According to ωB97M-V//ωB97X-D3(BJ), the gas-phase dissociation SnClI⁻ → SnI⁻ + Cl (remark: not checked against measurements) has a dissociation energy at 0 K of 4.12 eV. At the scalar-relativistic r2SCAN level, an isolated pair of neutral Na atoms (lowest electronic state found, the interaction energy over the bare nuclei's repulsion) (remark: not checked against measurements) shows a screening function (0.8 Å apart) of 0.0424, a screening function (0.9 Å apart) of 0.0291, a screening function (1 Å apart) of 0.0197, a screening function (1.1 Å apart) of 0.0135, a screening function (1.2 Å apart) of 0.00928 and a screening function (1.3 Å apart) of 0.00652. According to r2SCAN ΔSCF on r2SCAN+rVV10 geometries, a Zr atom (bonded to 3 N and 5 C, and to O of the surface) of intact adsorbed ZrCp(NMe2)3 on 0.25 ML O(fcc)/Ir(111)-(2×2) (θ = 0.98 nm⁻²) (remark: not checked against measurements; less sure for a transition metal in a compound) has a core-level Zr 3d5/2 binding-energy shift (relative to Zr bonded to 3 N and 5 C in gaseous ZrCp(NMe2)3, after adding the adsorbate-free surface's work function) of 0.67 eV, an initial-state part of the Zr 3d5/2 shift (relative to Zr bonded to 3 N and 5 C in gaseous ZrCp(NMe2)3, after adding the adsorbate-free surface's work function) of 2.53 eV and a final-state (screening) part of the Zr 3d5/2 shift (relative to Zr bonded to 3 N and 5 C in gaseous ZrCp(NMe2)3, after adding the adsorbate-free surface's work function) of -1.86 eV. At the DFT-r2SCAN level, H at the Mo(110)/Si-terminated 3C-SiC(111) coincidence interface (energetically preferred interstitial site, solute coverage of one atom per 0.84 nm², surface unit cells matched 6:5, relative rotation 19.5°, 2.3% and 0.2% strain on SiC) (remark: not checked against measurements; an idealized interface, with no sites tried inside the SiC) shows a segregation energy from an interstitial site in bulk Mo (negative if bound) of -0.75 eV. According to r2SCAN+rVV10//rev-vdW-DF2, the loss of one H atom from adsorbed CH3OH to the Co/Si-terminated CoSi2(110) surface, leaving CH3O* and H* (remark: not checked against measurements) has a reaction energy (each species adsorbed separately) of -1.06 eV. At the r2SCAN-D4//ωB97X-D3(BJ) level, gaseous ZnEt2(PMe3) (name: diethyl(trimethylphosphine)zinc) (remark: not checked against measurements; the ion is at best metastable) shows an anion vertical detachment energy (the anion is in loosely held pieces) of 0.43 eV. At the scalar-relativistic ωB97M-V level, an isolated neutral S–Pd atom pair (pair energy minus the sum of the isolated-atom energies, lowest state found) (remark: not checked against measurements) shows an interaction energy (0.6 Å apart) of 769.6 eV, an interaction energy (0.7 Å apart) of 467.9 eV, an interaction energy (0.8 Å apart) of 285.0 eV, an interaction energy (0.9 Å apart) of 170.0 eV, an interaction energy (1 Å apart) of 102.1 eV and an interaction energy (1.1 Å apart) of 62.28 eV. According to DFT-HSE06, a N_i center in monoclinic ZrO2 (charge 0, spin 1/2, about C1 symmetry, nucleus: Zr with 7 O at 2.08 to 2.32 Å and 1 N at 2.22 Å, 2.22 Å from the atom with the most spin) (remark: this charge is never the stable one; the isotropic part lacks core polarization) has an axial ⁹¹Zr hyperfine coupling b (A∥ = a + 2b) of -0.20 MHz.